Simulation summary

Crystal & Space group & Theory & Formation enthalpy [eV atom⁻¹] \\
\hline
CdGa2HfN4 & P3m1 & HSE06 hybrid DFT & -0.67 \\
Ca3Co2Al4Si7 & P-3m1 & r2SCAN meta-GGA & -0.39 \\